Computed values

- MgAgAs-type TiPtGe, magnesium atom occupying a germanium lattice site, 1 in 8: HSE06 hybrid DFT (remark: doubtful: it includes the strain energy of another functional's geometry) substitution energy 2.06 eV
- Ba2LaRuO6 (space group P-1), Sr substituting for Ba, 1 in 6: M11 (remark: not the ground state) calculated widest gap near the Fermi level 8.094 eV, calculated gap between filled and empty levels 8.094 eV, net spin moment of the cell 9 μB, largest spin moment on one atom 2.510 μB
- Fe4 Ge3 Mn1 (space group Im-3m): DFT (PBEsol) net magnetic moment 0.38 μB/atom
- ordered AgCl₀.₅I₀.₂₅Br₀.₂₅ (space group I-4): HSE06 hybrid DFT (remark: doubtful: it includes the strain energy of another functional's geometry) energy of mixing from Ag2ClBr and Ag2ClI in the I-42d structure 0.160 meV/atom
- ordered Hg₀.₇₅Zn₀.₂₅S (010) (space group Cm), 10.1 Å film: HSE06 hybrid DFT electron affinity 4.51 eV
- alpha-TiCr₂, antimony atom occupying a titanium lattice site, 1 in 8: HSE06 hybrid DFT substitution energy 0.18 eV
- ordered Hf₀.₆Zr₀.₂Ti₀.₂Se₂ (space group Cm): HSE06+D3 volume 25.0 Å³/atom
- Sc8C3Se4O (space group R-3m), neutral Sc vacancy (next to 3 C), 32-atom cell: r2SCAN+SOC density of states within about 0.4 eV of the Fermi level 0.163 states/eV per atom
- Ag1 As1 Ca1 O4 (space group Cmcm), molybdenum atom occupying an arsenic lattice site, 1 in 4: DFT (PBEsol) (remark: doubtful) net spin moment of the cell 0.249 μB, largest spin moment on one atom 0.091 μB
- K1 Sb1 Sr1 (11-20) (space group P6₃/mmc), 11.5 Å film: HISS ionization energy 3.08 eV
- Al3As2Sb (space group Pmn21), Be substituting for Al (next to 4 As), 1 in 12: r2SCAN meta-GGA lattice constant a 4.035 Å, lattice constant b 12.40 Å, lattice constant c 5.839 Å, mean distance from the doped site to its 4 nearest neighbours 2.326 Å, change in volume per atom -2.333 %
- Br1 Ca2 Cl1 F1 H1 (space group I2₁2₁2₁): r2SCAN+D3(BJ) shear modulus (Hill average) 21.50 GPa, Young's modulus (Hill average) 52.63 GPa, energy of mixing from Ca2HFBr2 and Ca2HFCl2 in the P-4m2 structure 10.33 meV/atom